Simulation summary

In3Rh (#136) by r²SCAN -> averaged Rh self-IFC 163 N/m, averaged In self-IFC 93 N/m
ScNaCs2P2 (#72) by r²SCAN+rVV10 -> averaged Cs self-IFC 28 N/m, averaged Na self-IFC 40 N/m, averaged Sc self-IFC 152 N/m, averaged P self-IFC 90 N/m
CdPb2Br6 (#147) by r²SCAN+rVV10 -> averaged Pb self-IFC 58 N/m, averaged Cd self-IFC 67 N/m, averaged Br self-IFC 52 N/m
Rb2V3O8 (P4bm) by r²SCAN+U -> averaged Rb self-IFC 34 N/m, averaged V self-IFC 718 N/m, averaged O self-IFC 252 N/m
Mn3Mg2O8 (#12) by r²SCAN+U -> averaged Mg self-IFC 133 N/m, averaged Mn self-IFC 495 N/m, averaged O self-IFC 246 N/m
SrCa2SbN (P4/mmm) by r²SCAN -> averaged Sr self-IFC 97 N/m, averaged Ca self-IFC 77 N/m, averaged Sb self-IFC 64 N/m, averaged N self-IFC 109 N/m
VFeP (Pnma) by r²SCAN -> averaged V self-IFC 171 N/m, averaged Fe self-IFC 284 N/m, averaged P self-IFC 282 N/m
GeAs2O7 (#2) by r²SCAN -> averaged Ge self-IFC 422 N/m, averaged As self-IFC 778 N/m, averaged O self-IFC 305 N/m
In5AgTe8 (#111) by r²SCAN+rVV10 -> averaged Ag self-IFC 50 N/m, averaged In self-IFC 111 N/m, averaged Te self-IFC 97 N/m
SnHgCu2TeS3 (#8) by r²SCAN -> averaged Cu self-IFC 54 N/m, averaged Hg self-IFC 62 N/m, averaged Sn self-IFC 177 N/m, averaged Te self-IFC 129 N/m, averaged S self-IFC 120 N/m
CoV2O10P2 (#14) by r²SCAN+U -> averaged Co self-IFC 184 N/m, averaged V self-IFC 486 N/m, averaged P self-IFC 973 N/m, averaged O self-IFC 335 N/m
CaBi2MnO6 (R3) by r²SCAN+U -> averaged Ca self-IFC 184 N/m, averaged Bi self-IFC 159 N/m, averaged Mn self-IFC 411 N/m, averaged O self-IFC 158 N/m
InFeF6 (#148) by r²SCAN+U -> averaged Fe self-IFC 334 N/m, averaged In self-IFC 335 N/m, averaged F self-IFC 127 N/m
Mn5O8 (C2/m) by r²SCAN+U -> averaged Mn self-IFC 339 N/m, averaged O self-IFC 231 N/m
ZnH2Se2O8 (#14) by r²SCAN -> averaged Zn self-IFC 129 N/m, averaged H self-IFC 217 N/m, averaged Se self-IFC 946 N/m, averaged O self-IFC 306 N/m
cobalt(II) pyroarsenate (#8) by r²SCAN+U -> averaged Co self-IFC 146 N/m, averaged As self-IFC 744 N/m, averaged O self-IFC 273 N/m
Sn2KCl5 (#140) by r²SCAN+rVV10 -> averaged K self-IFC 21 N/m, averaged Sn self-IFC 74 N/m, averaged Cl self-IFC 47 N/m
Ba3Ge6O12N2 (#147) by r²SCAN -> averaged Ba self-IFC 67 N/m, averaged Ge self-IFC 573 N/m, averaged O self-IFC 248 N/m, averaged N self-IFC 393 N/m
rock-salt manganese monotelluride by r²SCAN+rVV10 -> averaged Mn self-IFC 48 N/m, averaged Te self-IFC 75 N/m
lead bromoiodide (#62) by r²SCAN+rVV10 -> averaged Pb self-IFC 42 N/m, averaged I self-IFC 41 N/m, averaged Br self-IFC 51 N/m
LiBa4CuO4(CO3)2 (I-42m) by r²SCAN -> averaged Li self-IFC 27 N/m, averaged Ba self-IFC 111 N/m, averaged Cu self-IFC 397 N/m, averaged C self-IFC 870 N/m, averaged O self-IFC 277 N/m
potassium lead hexanitronickelate(II) (#202) by r²SCAN+U -> averaged K self-IFC 15 N/m, averaged Pb self-IFC 90 N/m, averaged Ni self-IFC 205 N/m, averaged N self-IFC 683 N/m, averaged O self-IFC 358 N/m
olivine lithium manganese(II) phosphate by r²SCAN+U -> averaged Li self-IFC 47 N/m, averaged Mn self-IFC 143 N/m, averaged P self-IFC 1011 N/m, averaged O self-IFC 325 N/m
VO3 (#12) by r²SCAN+rVV10 -> averaged V self-IFC 625 N/m, averaged O self-IFC 298 N/m
CdI2-type cobalt(IV) oxide by r²SCAN+U+rVV10 -> averaged Co self-IFC 532 N/m, averaged O self-IFC 262 N/m
MnSiF6 (R-3) by r²SCAN+U -> averaged Mn self-IFC 158 N/m, averaged Si self-IFC 623 N/m, averaged F self-IFC 185 N/m
dirhodium trisulfide (#167) by r²SCAN -> averaged Rh self-IFC 264 N/m, averaged S self-IFC 213 N/m
Ba3YB3O9 (#148) by r²SCAN -> averaged Ba self-IFC 105 N/m, averaged Y self-IFC 240 N/m, averaged B self-IFC 601 N/m, averaged O self-IFC 281 N/m
VBaTeO6 (#163) by r²SCAN -> averaged Ba self-IFC 78 N/m, averaged V self-IFC 400 N/m, averaged Te self-IFC 697 N/m, averaged O self-IFC 219 N/m
Nd2MgSnO6 (P21/c) by r²SCAN -> averaged Nd self-IFC 214 N/m, averaged Mg self-IFC 169 N/m, averaged Sn self-IFC 462 N/m, averaged O self-IFC 181 N/m
LaIrIn5 (P4/mmm) by r²SCAN -> averaged La self-IFC 123 N/m, averaged Ir self-IFC 142 N/m, averaged In self-IFC 87 N/m
MgNiF6 (R-3) by r²SCAN+U -> averaged Mg self-IFC 157 N/m, averaged Ni self-IFC 761 N/m, averaged F self-IFC 170 N/m